Computed values

We ran LAK on r2SCAN geometries on an In atom (bonded to 4 O and 1 H; to 6 O without the defect; 2.21 Å from the defect) at an O vacancy holding two H (charge +2; as one H on metal and a hydroxyl; the missing O was bonded to 2 In and 2 Zn; nearest metals Zn at 1.9 Å, Zn at 2.0 Å, In at 2.3 Å, In at 2.7 Å and Ga at 3.5 Å) in low-density amorphous structure of InGaZnO4 at 5.24 grams per cubic centimetre (remark: such values missed their lab check, which had only other elements; a learned potential made the glass) and found that its C_Q (e²qQ/h) of ¹¹⁵In is 166 MHz.